Calculated properties

Q: What does optB88-vdW//rev-vdW-DF2 give for the step AlF(ad) + H(ad) → HF(ad) + Al(ad) on the Mo (321) facet (remark: the same calculation in rev-vdW-DF2 missed its lab check)?
A: The activation barrier from reactants adsorbed at infinite separation is 2.28 eV.

Task: estimate the r2SCAN+rVV10//rev-vdW-DF2 result for the surface reaction CH₃C(C)C(C)CH₃* + O* ⟶ CH₃C(C)C(C)CH₂* + OH* on the Ru(0001) slab (remark: the same calculation in rev-vdW-DF2 missed its lab check).
Answer: activation barrier from reactants adsorbed at infinite separation 1.64 eV

Q: What does optB88-vdW//rev-vdW-DF2 give for cyclo[CCH₂CH₂CHCHCHCH₂CH]_ad + O_ad → cyclo[CCCH₂CH₂CHCHCHCH₂]_ad + OH_ad on the (211) surface of Rh (remark: the same calculation in rev-vdW-DF2 missed its lab check)?
A: The activation barrier from reactants adsorbed at infinite separation is 0.97 eV.